According to r2SCAN-D4//ωB97X-D3(BJ), gaseous FeH(CO)2 (name: dicarbonylhydridoiron) (remark: a ground state's spin is unsure) has an electronic energy of the doublet relative to the quartet of -0.20 eV.

According to HISS, H in an interstitial position (H_i) in monoclinic HfO2 [P21/c, #14] (net spin 1 μB at charge 0 and 0 μB at charge -1) (remark: one charge is never the lowest (negative U); one vibration describes it poorly; such values missed their lab check) has a Huang Rhys factor (charge 0, from the geometry of charge -1) of 53, an effective phonon energy (charge 0, along the 0/-1 configuration coordinate) of 32 meV, a Huang Rhys factor (charge -1, from the geometry of charge 0) of 48, an effective phonon energy (charge -1, along the 0/-1 configuration coordinate) of 41 meV and an emission width at 0 K (electron capture at charge 0) of 0.61 eV.

At the TASK on r2SCAN geometries level, InGaZnO4 (R3m) with Hf on 6.25% of the Zn sites (7.7×10²⁰ cm⁻³) (crystal with Ga and Zn in separate layers, periodic array of neutral dopants, at the undoped r2SCAN lattice, no spin-orbit coupling) (remark: the same calculation in HSE06 missed its lab check) shows a rise of the absorption edge (undoped host with as many electrons in rigid bands) of 1.362 eV, an optical effective mass (undoped host with as many electrons in rigid bands) of 0.507 m_e and a unscreened plasma energy (undoped host with as many electrons in rigid bands) of 2.04 eV.

At the r2SCAN level, TaN [P-6m2, #187] (WC-type structure, under a constant hydrostatic tension of 2 GPa, in tension along [2-1-10], other stresses relaxed, stress and strain counted from the hydrostatic state) shows a transverse strain (along [0001], at 15% tensile strain) of -1.4 %, a transverse strain (along [0001], at 17.5% tensile strain) of -1.6 %, a transverse strain (along [0001], at 20% tensile strain) of -1.8 %, a transverse strain (along [0001], at 22.5% tensile strain) of -2.0 %, a transverse strain (along [0001], at 25% tensile strain) of -2.2 % and a transverse strain (along [0001], at 27.5% tensile strain) of -2.4 %.

According to PBEsol, the P21/c monoclinic phase of Hf0.5Zr0.5O2 with Er dopants at 6.25% of cation sites and charge-neutralizing O vacancies at 1.56% of sites (stress-free, one quasi-random Hf15Zr15Er2O63 cell) (remark: not checked against measurements) has a shortest edge of the pseudocubic cell of 5.144 Å, a middle edge of the pseudocubic cell of 5.198 Å and a longest edge of the pseudocubic cell of 5.307 Å.

According to r2SCAN-D4//ωB97X-D3(BJ), the unimolecular decomposition of SiH3(CF3)(g) to SiH2(CF3)(g) and H(g) (remark: not checked against measurements) has a bond dissociation energy at 0 K of 3.76 eV.

According to r2SCAN+rVV10, free-standing pristine monolayer 1H-MoS2, at 6% biaxial tension has a highest filled level relative to the vacuum of -5.82 eV and a lowest empty level relative to the vacuum of -5.29 eV.

According to scalar-relativistic LDA, an isolated Zr⁰–Te⁰ atom pair (lowest electronic state found, spin-unrestricted) (remark: unlike r2SCAN's) has a net number of unpaired spins (1.2 Å apart) of 0.00, a net number of unpaired spins (1.6 Å apart) of 2, a net number of unpaired spins (1.8 Å apart) of 0.00, a net number of unpaired spins (2 Å apart) of 0.00, a net number of unpaired spins (2.2 Å apart) of 0.00 and a net number of unpaired spins (2.4 Å apart) of 0.00.